{"formula": "rock-salt ZnO with 4 Be for Zn in 16 formula units", "case": "one quasi-random cell, stress-free", "xc": "HSE06 on r²SCAN+rVV10 geometries", "remark": "not checked against measurements; the rock-salt cell is probably only metastable; the rock-salt cell is far from its ideal form; functionals give different forms of the rock-salt cell", "energy relative to 0.75 wurtzite ZnO + 0.25 wurtzite BeO [meV per formula unit]": 448.9}